Simulation summary

Calculations on an ordered monolayer of the carboxylic acid C19H38O2 (R-COOH → RCOO* + H*, R = octadecyl, H* on a surface anion) on bare α-Al2O3(0001) with optB88-vdW on rev-vdW-DF2 geometries (remark: this kind of calculation missed its lab check; at one density or more, a surface atom has sunk, which raises the work function, and another form may be as low) yield a packing density with the lowest energy per molecule among 2.56, 3.41 and 5.11 of 3.41 molecules/nm². With BEEF-vdW on rev-vdW-DF2 geometries, we obtain for an ordered monolayer of the carboxylic acid C13H23F3O2 (R-COOH → RCOO* + ½ H2, R = 12,12,12-trifluorododecyl) on bare Cu(111) substrate (remark: this kind of calculation missed its lab check) a packing density with the lowest energy per molecule among 3.04, 3.64 and 4.55 of 3.64 molecules/nm². With optB88-vdW on rev-vdW-DF2 geometries, we obtain for an ordered monolayer of the thiol C8H18S (R-SH → RS* + ½ H2, R = octyl) on bare Ta(110) substrate (remark: this kind of calculation missed its lab check) a packing density with the lowest energy per molecule among 3.72, 4.35 and 5.21 of 3.72 molecules/nm². Calculations on an ordered monolayer of the carboxylic acid C5H10O2 (R-COOH → RCOO* + H*, R = butyl, H* on a surface anion) on bare (1̄11) surface of the monoclinic polymorph of HfO₂ with optB88-vdW on rev-vdW-DF2 geometries (remark: this kind of calculation missed its lab check) yield an energetically most favourable coverage on a per-molecule basis, of 2.29 and 4.58 of 2.29 molecules/nm². With optB88-vdW on rev-vdW-DF2 geometries, we obtain for an ordered monolayer of the phosphonic acid C12H11O3P (R-PO(OH)2 → RPO3H* + ½ H2, R = biphenyl-4-yl) on bare W(110) substrate (remark: this kind of calculation missed its lab check) a packing density with the lowest energy per molecule among 3.54, 4.04 and 4.72 of 4.72 molecules/nm². With rev-vdW-DF2, we obtain for an ordered monolayer of the amine C12H27N (R-NH2 → RNH2*, R = dodecyl) on bare (001) surface of the monoclinic polymorph of WO₃ (remark: this kind of calculation missed its lab check) an energetically most favourable coverage on a per-molecule basis, of 1.84 and 3.69 of 3.69 molecules/nm². With BEEF-vdW on rev-vdW-DF2 geometries, we obtain for an ordered monolayer of the phosphonic acid C4H11O3P (R-PO(OH)2 → RPO3* + H2, R = butyl) on bare Ru(0001) substrate (remark: this kind of calculation missed its lab check) a packing density with the lowest energy per molecule among 3.17, 3.97 and 4.54 of 3.97 molecules/nm². Calculations on an ordered monolayer of the thiol C18H38S (R-SH → RS* + H*, R = octadecyl, H* on a surface anion) on unmodified AlN (101̄0) surface with BEEF-vdW on rev-vdW-DF2 geometries (remark: this kind of calculation missed its lab check) yield a packing density with the lowest energy per molecule among 2.59, 3.24 and 4.32 of 3.24 molecules/nm². Calculations on an ordered monolayer of the amine C12H27N (R-NH2 → RNH2*, R = dodecyl) on unmodified TiN (100) surface with r²SCAN+rVV10 on rev-vdW-DF2 geometries (remark: this kind of calculation missed its lab check) yield a packing density with the lowest energy per molecule among 3.2, 3.74 and 4.48 of 3.20 molecules/nm². Calculations on an ordered monolayer of the thiol C11H22S (R-SH → RS* + H*, R = undec-10-enyl, H* on a surface anion) on bare Cu2O(111) with BEEF-vdW on rev-vdW-DF2 geometries (remark: this kind of calculation missed its lab check; a non-stoichiometric surface may be more stable; at one density or more, the molecules pull a cation off the surface, and may etch it; at one density or more, includes a rearrangement of the surface) yield an energetically most favourable coverage on a per-molecule basis, of 3.23 and 4.84 of 3.23 molecules/nm². With BEEF-vdW on rev-vdW-DF2 geometries, we obtain for an ordered monolayer of the phosphonic acid C12H27O3P (R-PO(OH)2 → RPO3H* + ½ H2, R = dodecyl) on bare Ir(111) substrate (remark: this kind of calculation missed its lab check) a packing density with the lowest energy per molecule among 3.93, 4.49 and 5.24 of 3.93 molecules/nm². Calculations on an ordered monolayer of the phosphonic acid C11H25O4P (R-PO(OH)2 → RPO3H* + ½ H2, R = 11-hydroxyundecyl) on bare Co(0001) substrate with optB88-vdW on rev-vdW-DF2 geometries (remark: this kind of calculation missed its lab check) yield a packing density with the lowest energy per molecule among 3.17, 3.81 and 4.76 of 4.76 molecules/nm².